Q: What does transition-state theory on r²SCAN+rVV10 give for tetrakis(dimethylamido)hafnium adsorbed on a full inhibitor layer of 1,2,4-triazole (bound by triazole + OH* → C2H2N3* + H2O; 4.2 per nm²), less one molecule per cell, on amorphous HfO2 with 6.7 OH per 100 Å² of surface (1.19 nm² cell) (remark: not checked against measurements; one patch of a glass that a learned potential made; with estimated vibrations)?
A: The common logarithm of k_des in s⁻¹ for the molecularly adsorbed species leaving intact at 150 °C is 12.5.

Task: estimate the transition-state theory on optB88-vdW//r²SCAN+rVV10 result for pentakis(dimethylamido)tantalum adsorbed on a full inhibitor layer of bis(dimethylamino)dimethylsilane (bound by SiMe2(NMe2)2 → SiC6H17N2* + ½ H2; 1.9 per nm²) on clean (0001) surface of ruthenium (1.57 nm² cell) (remark: not checked against measurements; with estimated vibrations).
Answer: common logarithm of k_des in s⁻¹ for the molecularly adsorbed species leaving intact at 150 °C 10.0, common logarithm of k_des in s⁻¹ for the molecularly adsorbed species leaving intact at 250 °C 11.8 and common logarithm of k_des in s⁻¹ for the molecularly adsorbed species leaving intact at 350 °C 13.1

Task: estimate the transition-state theory on optB88-vdW//r²SCAN+rVV10 result for Mo(CO)6 adsorbed on a full inhibitor layer of ethanol (bound by EtOH → C2H5O* + ½ H2; 6.7 per nm²), less one molecule per cell, on clean (110) surface of tungsten (1.48 nm² cell) (remark: not checked against measurements; the reference layer relaxed to a lower form; with estimated vibrations).
Answer: common logarithm of k_des in s⁻¹ for the molecularly adsorbed species leaving intact at 150 °C 12.8

Q: What does transition-state theory on r²SCAN+rVV10 give for tricarbonyl(trimethylenemethane)ruthenium adsorbed on a full inhibitor layer of HCOOH (bound by HCOOH → CHO2* + ½ H2; 5.6 per nm²) on TiN(100) (clean surface) (1.78 nm² cell) (remark: not checked against measurements; with estimated vibrations)?
A: The common logarithm of k_des in s⁻¹ for the molecularly adsorbed species leaving intact at 150 °C is 12.1.